Computed values

With PET-OMat-S (machine-learned potential), we obtain for Al1 Ca1 Cu1 in I4/mmm a lowest optical phonon at the zone centre (negative if imaginary) of 64.28 cm⁻¹. Calculations on Cs2La2ZnCdS6 in Amm2 with PBEsol yield a formation energy of -1.53 eV per atom. Calculations on Al5 As2 In1 N4 in R3 (+1.6% biaxial strain in the (0001) plane) with r2SCAN yield a static dielectric constant of 12.5. Calculations on Sc2N in P-3m1 with r2SCAN+rVV10 yield a density of states within about 0.2 eV of the Fermi level of 0.884 states/eV per atom and a mean Fermi velocity of 2.501 10⁵ m/s.